Relaxed structures from a DFT study of Al(CH3)Cl adsorbed on Rh(100)

They can include metastable forms and reference structures, such as a clean host or a free molecule. Learned potentials proposed many of the starting structures, and made any amorphous part.

A slab (AlCClH3Rh80), relaxed in rev-vdW-DF2 with the first 48 atoms held:
86
Lattice="10.7803 0 0 0 10.7803 0 0 0 25" pbc="T T F"
Rh 0 0 6
Rh 2.695 0 6
Rh 5.39 0 6
Rh 8.085 0 6
Rh 0 2.695 6
Rh 2.695 2.695 6
Rh 5.39 2.695 6
Rh 8.085 2.695 6
Rh 0 5.39 6
Rh 2.695 5.39 6
Rh 5.39 5.39 6
Rh 8.085 5.39 6
Rh 0 8.085 6
Rh 2.695 8.085 6
Rh 5.39 8.085 6
Rh 8.085 8.085 6
Rh 1.347 1.347 7.906
Rh 4.043 1.347 7.906
Rh 6.738 1.347 7.906
Rh 9.433 1.347 7.906
Rh 1.347 4.043 7.906
Rh 4.043 4.043 7.906
Rh 6.738 4.043 7.906
Rh 9.433 4.043 7.906
Rh 1.347 6.738 7.906
Rh 4.043 6.738 7.906
Rh 6.738 6.738 7.906
Rh 9.433 6.738 7.906
Rh 1.347 9.433 7.906
Rh 4.043 9.433 7.906
Rh 6.738 9.433 7.906
Rh 9.433 9.433 7.906
Rh 0 0 9.811
Rh 2.695 0 9.811
Rh 5.39 0 9.811
Rh 8.085 0 9.811
Rh 0 2.695 9.811
Rh 2.695 2.695 9.811
Rh 5.39 2.695 9.811
Rh 8.085 2.695 9.811
Rh 0 5.39 9.811
Rh 2.695 5.39 9.811
Rh 5.39 5.39 9.811
Rh 8.085 5.39 9.811
Rh 0 8.085 9.811
Rh 2.695 8.085 9.811
Rh 5.39 8.085 9.811
Rh 8.085 8.085 9.811
Rh 4.053 1.341 11.718
Rh 6.737 1.347 11.727
Rh 9.422 1.338 11.713
Rh 1.35 1.351 11.734
Rh 4.035 4.046 11.749
Rh 6.74 4.041 11.728
Rh 9.442 4.047 11.747
Rh 4.039 6.738 11.725
Rh 6.737 6.741 11.721
Rh 9.433 6.743 11.717
Rh 1.349 9.425 11.732
Rh 4.041 9.433 11.73
Rh 6.737 9.437 11.721
Rh 9.434 9.435 11.726
Rh 1.346 4.052 11.779
Rh 1.344 6.718 11.769
Rh 5.412 5.396 13.537
Rh 8.063 5.397 13.541
Rh 5.396 8.092 13.547
Rh 10.774 10.778 13.55
Rh 5.392 -0.001 13.553
Rh 8.084 0.001 13.553
Rh 2.72 2.656 13.584
Rh 5.403 2.686 13.553
Rh 8.085 2.69 13.552
Rh 10.767 2.659 13.57
Rh 2.702 8.097 13.55
Rh 8.082 8.089 13.55
Rh 10.771 8.11 13.55
Rh 2.701 10.773 13.552
Rh 2.779 5.433 13.712
Rh 10.701 5.452 13.672
Al 1.403 4.031 15.139
C 3.055 5.449 15.861
H 4.147 5.351 15.943
Cl 10.568 5.117 16.234
H 2.71 6.438 16.194
H 2.691 4.728 16.64

A slab (AlCClH3Rh80), relaxed in rev-vdW-DF2 with the first 48 atoms held:
86
Lattice="10.7803 0 0 0 10.7803 0 0 0 25" pbc="T T F"
Rh 0 0 6
Rh 2.695 0 6
Rh 5.39 0 6
Rh 8.085 0 6
Rh 0 2.695 6
Rh 2.695 2.695 6
Rh 5.39 2.695 6
Rh 8.085 2.695 6
Rh 0 5.39 6
Rh 2.695 5.39 6
Rh 5.39 5.39 6
Rh 8.085 5.39 6
Rh 0 8.085 6
Rh 2.695 8.085 6
Rh 5.39 8.085 6
Rh 8.085 8.085 6
Rh 1.347 1.347 7.906
Rh 4.043 1.347 7.906
Rh 6.738 1.347 7.906
Rh 9.433 1.347 7.906
Rh 1.347 4.043 7.906
Rh 4.043 4.043 7.906
Rh 6.738 4.043 7.906
Rh 9.433 4.043 7.906
Rh 1.347 6.738 7.906
Rh 4.043 6.738 7.906
Rh 6.738 6.738 7.906
Rh 9.433 6.738 7.906
Rh 1.347 9.433 7.906
Rh 4.043 9.433 7.906
Rh 6.738 9.433 7.906
Rh 9.433 9.433 7.906
Rh 0 0 9.811
Rh 2.695 0 9.811
Rh 5.39 0 9.811
Rh 8.085 0 9.811
Rh 0 2.695 9.811
Rh 2.695 2.695 9.811
Rh 5.39 2.695 9.811
Rh 8.085 2.695 9.811
Rh 0 5.39 9.811
Rh 2.695 5.39 9.811
Rh 5.39 5.39 9.811
Rh 8.085 5.39 9.811
Rh 0 8.085 9.811
Rh 2.695 8.085 9.811
Rh 5.39 8.085 9.811
Rh 8.085 8.085 9.811
Rh 4.038 1.347 11.736
Rh 6.738 1.349 11.727
Rh 9.438 1.347 11.736
Rh 1.347 4.045 11.732
Rh 4.043 4.044 11.731
Rh 6.738 4.047 11.728
Rh 9.432 4.043 11.73
Rh 1.348 6.734 11.729
Rh 4.057 6.731 11.72
Rh 6.737 6.743 11.737
Rh 9.418 6.731 11.719
Rh 1.348 9.441 11.747
Rh 6.738 9.432 11.734
Rh 4.034 9.451 11.746
Rh 9.441 9.451 11.746
Rh 1.348 1.349 11.754
Rh 2.706 2.722 13.549
Rh 10.77 2.722 13.549
Rh 5.413 0.005 13.557
Rh 8.062 0.005 13.557
Rh 5.395 2.698 13.556
Rh 8.08 2.698 13.556
Rh 2.7 5.396 13.555
Rh 5.391 5.391 13.556
Rh 8.084 5.391 13.556
Rh 10.776 5.396 13.555
Rh 2.698 8.073 13.553
Rh 5.39 8.083 13.559
Rh 8.086 8.083 13.559
Rh 10.777 8.073 13.551
Rh 2.761 10.772 13.635
Rh 10.714 10.772 13.636
Al 1.345 8.75 15.508
Cl 1.349 0.343 15.657
C 1.331 8.19 17.384
H 1.323 7.093 17.455
H 0.439 8.583 17.894
H 2.223 8.57 17.906

A slab (AlCClH3Rh80), relaxed in rev-vdW-DF2 with the first 48 atoms held:
86
Lattice="10.7803 0 0 0 10.7803 0 0 0 25" pbc="T T F"
Rh 0 0 6
Rh 2.695 0 6
Rh 5.39 0 6
Rh 8.085 0 6
Rh 0 2.695 6
Rh 2.695 2.695 6
Rh 5.39 2.695 6
Rh 8.085 2.695 6
Rh 0 5.39 6
Rh 2.695 5.39 6
Rh 5.39 5.39 6
Rh 8.085 5.39 6
Rh 0 8.085 6
Rh 2.695 8.085 6
Rh 5.39 8.085 6
Rh 8.085 8.085 6
Rh 1.347 1.347 7.906
Rh 4.043 1.347 7.906
Rh 6.738 1.347 7.906
Rh 9.433 1.347 7.906
Rh 1.347 4.043 7.906
Rh 4.043 4.043 7.906
Rh 6.738 4.043 7.906
Rh 9.433 4.043 7.906
Rh 1.347 6.738 7.906
Rh 4.043 6.738 7.906
Rh 6.738 6.738 7.906
Rh 9.433 6.738 7.906
Rh 1.347 9.433 7.906
Rh 4.043 9.433 7.906
Rh 6.738 9.433 7.906
Rh 9.433 9.433 7.906
Rh 0 0 9.811
Rh 2.695 0 9.811
Rh 5.39 0 9.811
Rh 8.085 0 9.811
Rh 0 2.695 9.811
Rh 2.695 2.695 9.811
Rh 5.39 2.695 9.811
Rh 8.085 2.695 9.811
Rh 0 5.39 9.811
Rh 2.695 5.39 9.811
Rh 5.39 5.39 9.811
Rh 8.085 5.39 9.811
Rh 0 8.085 9.811
Rh 2.695 8.085 9.811
Rh 5.39 8.085 9.811
Rh 8.085 8.085 9.811
Rh 4.053 1.343 11.724
Rh 9.422 1.343 11.724
Rh 6.738 1.352 11.727
Rh 1.347 4.047 11.738
Rh 6.738 4.045 11.736
Rh 1.347 6.743 11.723
Rh 6.738 6.735 11.731
Rh 4.059 6.752 11.713
Rh 9.416 6.752 11.713
Rh 1.347 9.428 11.73
Rh 4.031 9.445 11.744
Rh 6.738 9.431 11.724
Rh 9.444 9.445 11.744
Rh 1.347 1.355 11.753
Rh 4.031 4.028 11.755
Rh 9.445 4.028 11.755
Rh 2.718 2.738 13.626
Rh 5.406 2.692 13.56
Rh 8.069 2.692 13.56
Rh 10.757 2.738 13.627
Rh 2.705 5.427 13.556
Rh 5.392 5.398 13.556
Rh 8.083 5.398 13.556
Rh 10.77 5.427 13.556
Rh 2.704 8.07 13.552
Rh 5.394 8.083 13.556
Rh 8.081 8.083 13.556
Rh 10.772 8.07 13.552
Rh 2.744 10.738 13.588
Rh 10.731 10.738 13.588
Rh 5.409 10.779 13.554
Rh 8.066 10.779 13.554
Cl 1.346 1.071 15.242
Al 1.348 4.265 15.29
C 1.351 4.13 17.245
H 2.207 3.531 17.591
H 0.424 3.658 17.602
H 1.426 5.133 17.691
